First-principles data

| Crystal | System | Functional | Remark | Result |
|---|---|---|---|---|
| clean m-ZrO<sub>2</sub>(-111) | I atom (bonded to 2 Zr of the surface) of reacted TiI4 (split into I3Ti (on O and Zr) and I (on Zr)), surface coverage 0.75 nm⁻² | PBEsol ΔSCF on r2SCAN+rVV10 geometries | not checked against measurements; other products may be lower | core-level I 3d5/2 binding-energy shift (relative to I bonded to Ti in gaseous titanium tetraiodide) -2.20 eV |
| Rh(111) (clean surface) | I atom (bonded to Ti, and to 3 Rh of the surface; one of 3 alike) of intact adsorbed TiI4, surface coverage 1.01 nm⁻² | PBEsol ΔSCF on r2SCAN+rVV10 geometries | not checked against measurements; partly dissociated, with a bond stretched by over 18%; at best metastable, as a reacted form is lower | core-level I 3d5/2 binding-energy shift (relative to I bonded to Ti in gaseous titanium tetraiodide, after adding the adsorbate-free surface's work function) -0.94 eV |
| bare TiN(100) | I atom (in I3Si; bonded to Si) of reacted SiI4 (split into I3Si (on Ti) and I (on Ti)), coverage 0.86 per nm² | PBEsol ΔSCF on r2SCAN+rVV10 geometries | not checked against measurements; other products may be lower; a charge-transfer final state, so the main line may lie higher | core-level I 3d5/2 binding-energy shift (relative to I bonded to Si in gaseous SiI4, after adding the adsorbate-free surface's work function) -3.52 eV |
| adsorbate-free CoSi<sub>2</sub>(111) cut to expose an intact Si-Co-Si sandwich layer | I atom (bonded to Si) of intact adsorbed SiI4, surface coverage 0.91 nm⁻² | PBEsol ΔSCF on r2SCAN+rVV10 geometries | not checked against measurements; at best metastable, as a reacted form is lower; a charge-transfer final state, so the main line may lie higher | core-level I 3d5/2 binding-energy shift (relative to I bonded to Si in gaseous SiI4, after adding the adsorbate-free surface's work function) -1.82 eV |